First-principles data

rhombohedral Al3B2P3Sb2 in R3m by r²SCAN → mass per unit volume 3.676 g cm⁻³, mean distance to the closest neighbouring atom 2.248 Å, lattice constant a 3.797 Å, lattice constant c 47.65 Å
monoclinic AgAlS2 in C2 by GGA-PBEsol → mass per unit volume 3.906 g cm⁻³, mean distance to the closest neighbouring atom 2.296 Å, lattice constant a 8.730 Å, b 8.879 Å, lattice constant c 5.997 Å, conventional unit-cell parameter β 133.3 degrees [measured: AgAlS2 (chalcopyrite, I-42d): density = 3.94 g/cm³]
tetragonal FeNaSe2 in I-4m2 by GGA-PBEsol (remark: not the ground state) → mass per unit volume 4.788 g cm⁻³, mean distance to the closest neighbouring atom 2.474 Å, lattice constant a 3.810 Å, lattice constant c 11.31 Å, Fe-site bond length averaged over the 4 nearest neighbours 2.248 Å
monoclinic Li2S2SeSi in Cc by HSE → mass per unit volume 2.477 g cm⁻³, mean distance to the closest neighbouring atom 2.228 Å, lattice constant a 6.627 Å, b 11.94 Å, lattice constant c 6.481 Å, conventional unit-cell parameter β 104.7 degrees
orthorhombic HfMgN2 in Pnma by r²SCAN → mass per unit volume 7.427 g cm⁻³, mean distance to the closest neighbouring atom 2.087 Å, lattice constant a 6.358 Å, b 4.404 Å, lattice constant c 7.372 Å, shortest distance between magnesium and a neighbouring atom 2.119 Å
rhombohedral FeKLu2Se6 in R-3 by r²SCAN → mass per unit volume 5.402 g cm⁻³, mean distance to the closest neighbouring atom 2.657 Å, lattice constant a 7.461 Å, lattice constant c 17.57 Å, average distance from the Se site to its first coordination shell 2.531 Å
orthorhombic HfN4TaTi2 in Pmm2 by r²SCAN → mass per unit volume 10.28 g cm⁻³, mean distance to the closest neighbouring atom 2.160 Å, lattice constant a 2.999 Å, b 5.291 Å, lattice constant c 5.204 Å, Ta-site bond length averaged over the 6 nearest neighbours 2.187 Å
triclinic Br2ClTi in P1 by r2SCAN+D3(BJ) → mass per unit volume 3.822 g cm⁻³, mean distance to the closest neighbouring atom 2.478 Å, lattice constant a 6.244 Å, b 6.296 Å, lattice constant c 7.153 Å, Ti-site bond length averaged over the 6 nearest neighbours 2.526 Å
Ca2CdP2 in P3m1 by r²SCAN → mass per unit volume 3.471 g cm⁻³, mean distance to the closest neighbouring atom 2.784 Å, lattice constant a 4.450 Å, lattice constant c 7.101 Å, average distance from the Ca site to its first coordination shell 3.012 Å
tetragonal Mo5Pt2Ta in P-4m2 by r²SCAN → mass per unit volume 13.80 g cm⁻³, mean distance to the closest neighbouring atom 2.559 Å, lattice constant a 4.997 Å, lattice constant c 5.064 Å, Ta-site bond length averaged over the 14 nearest neighbours 2.923 Å
LiSc2NbO6 in R3 by GGA-PBEsol → mass per unit volume 4.168 g cm⁻³, mean distance to the closest neighbouring atom 1.989 Å, lattice constant a 5.261 Å, lattice constant c 14.25 Å, Sc-site bond length averaged over the 3 nearest neighbours 2.066 Å
orthorhombic Hf2NNb in Cmmm by r²SCAN → mass per unit volume 11.73 g cm⁻³, mean distance to the closest neighbouring atom 2.199 Å, lattice constant a 4.741 Å, b 8.969 Å, lattice constant c 3.088 Å, Nb-site bond length averaged over the 2 nearest neighbours 2.371 Å
rhombohedral AlAs5BGa3 in R3m by r²SCAN → mass per unit volume 4.911 g cm⁻³, mean distance to the closest neighbouring atom 2.339 Å, lattice constant a 3.894 Å, lattice constant c 48.01 Å, average distance from the As site to its first coordination shell 2.387 Å
monoclinic AsBi3Pb2Zn2 in C2 by r²SCAN → mass per unit volume 7.739 g cm⁻³, mean distance to the closest neighbouring atom 2.631 Å, lattice constant a 14.42 Å, b 6.446 Å, lattice constant c 6.388 Å, conventional unit-cell parameter β 115.7 degrees
triclinic ordered BaAs1.25P1.75 in P1 by HSE → mass per unit volume 4.408 g cm⁻³, mean distance to the closest neighbouring atom 2.515 Å, lattice constant a 6.615 Å, b 7.988 Å, lattice constant c 8.427 Å, average distance between P and its 2 nearest neighbours 2.264 Å
orthorhombic Ag2GeS2Se2Zn in Fmm2 by r²SCAN → mass per unit volume 5.177 g cm⁻³, mean distance to the closest neighbouring atom 2.369 Å, lattice constant a 7.628 Å, b 7.873 Å, lattice constant c 12.30 Å, Zn-site bond length averaged over the 4 nearest neighbours 2.424 Å
tetragonal RhTi4Zr in P4/mmm by r²SCAN → mass per unit volume 6.170 g cm⁻³, mean distance to the closest neighbouring atom 2.778 Å, lattice constant a 3.037 Å, lattice constant c 11.25 Å, average distance from the Ti site to its first coordination shell 2.920 Å
trigonal Cd5Se2Te4Zn in P3m1 by r²SCAN → mass per unit volume 5.613 g cm⁻³, mean distance to the closest neighbouring atom 2.713 Å, lattice constant a 4.478 Å, lattice constant c 22.07 Å, Zn-site bond length averaged over the 4 nearest neighbours 2.696 Å
rhombohedral ILiPbSe in R3m by r²SCAN → mass per unit volume 6.035 g cm⁻³, mean distance to the closest neighbouring atom 2.937 Å, lattice constant a 4.275 Å, lattice constant c 21.91 Å, Li-site bond length averaged over the 6 nearest neighbours 2.950 Å
rhombohedral ILaS in R-3m by r2SCAN+D3(BJ) → mass per unit volume 4.684 g cm⁻³, mean distance to the closest neighbouring atom 3.013 Å, lattice constant a 4.716 Å, La-site bond length averaged over the 4 nearest neighbours 2.842 Å [measured: ILaS (orthorhombic, Pbca): density = 5.18 g/cm³ (X-ray density)]
tetragonal Sc2Si in I4/mcm by r²SCAN → mass per unit volume 3.201 g cm⁻³, mean distance to the closest neighbouring atom 2.811 Å, lattice constant a 6.657 Å, lattice constant c 5.526 Å, Sc-site bond length averaged over the 15 nearest neighbours 3.272 Å
KSnBr3 in R3c by GGA-PBEsol → mass per unit volume 3.663 g cm⁻³, mean distance to the closest neighbouring atom 2.970 Å, lattice constant a 7.922 Å, lattice constant c 19.89 Å, average distance between K and its 6 nearest neighbours 3.326 Å
tetragonal MgN2SrZn in I4mm by HSE → mass per unit volume 4.197 g cm⁻³, mean distance to the closest neighbouring atom 2.004 Å, lattice constant a 3.621 Å, lattice constant c 12.39 Å, Mg-site bond length averaged over the 5 nearest neighbours 2.501 Å
triclinic ordered Mo0.75W0.25O3 in P1 by GGA-PBEsol → mass per unit volume 5.096 g cm⁻³, mean distance to the closest neighbouring atom 1.767 Å, lattice constant a 5.248 Å, b 5.327 Å, lattice constant c 7.734 Å, average distance between W and its 6 nearest neighbours 1.932 Å
trigonal CN5V2Zr4 in P3m1 by r²SCAN → mass per unit volume 6.879 g cm⁻³, mean distance to the closest neighbouring atom 2.194 Å, lattice constant a 3.074 Å, lattice constant c 16.19 Å, Zr-site bond length averaged over the 6 nearest neighbours 2.272 Å
tetragonal GeO8SiZr2 in I-4m2 by r²SCAN → mass per unit volume 5.003 g cm⁻³, mean distance to the closest neighbouring atom 1.758 Å, lattice constant a 6.673 Å, lattice constant c 6.128 Å, average distance from the Zr site to its first coordination shell 2.175 Å
rhombohedral GeIn2S2Te2 in R3m by rVV10 → mass per unit volume 5.487 g cm⁻³, mean distance to the closest neighbouring atom 2.798 Å, lattice constant a 4.061 Å, Ge-site bond length averaged over the 6 nearest neighbours 2.989 Å
HfTa3Ga4Sb4 in I4mm by r²SCAN → mass per unit volume 10.52 g cm⁻³, mean distance to the closest neighbouring atom 2.765 Å, lattice constant a 5.279 Å, Ta-site bond length averaged over the 9 nearest neighbours 2.861 Å
rhombohedral BaO3Sb in R-3 by HSE → mass per unit volume 6.723 g cm⁻³, mean distance to the closest neighbouring atom 2.189 Å, lattice constant a 5.996 Å, lattice constant c 14.62 Å, average distance between Sb and its 6 nearest neighbours 2.125 Å
FeCu5Pt2 in I4/mmm by r²SCAN (remark: not the ground state) → mass per unit volume 12.53 g cm⁻³, mean distance to the closest neighbouring atom 2.589 Å, lattice constant a 5.177 Å, lattice constant c 7.552 Å, average distance between Fe and its 12 nearest neighbours 2.616 Å, average distance between Cu and its 12 nearest neighbours 2.616 Å
rhombohedral Ca2ISb in R-3m by r²SCAN → mass per unit volume 3.894 g cm⁻³, mean distance to the closest neighbouring atom 3.189 Å, lattice constant a 4.634 Å, lattice constant c 22.62 Å, Ca-site bond length averaged over the 6 nearest neighbours 3.284 Å
cubic NbPbRh in F-43m by r²SCAN → mass per unit volume 10.97 g cm⁻³, mean distance to the closest neighbouring atom 2.706 Å, lattice constant a 6.249 Å, Rh-site bond length averaged over the 8 nearest neighbours 2.706 Å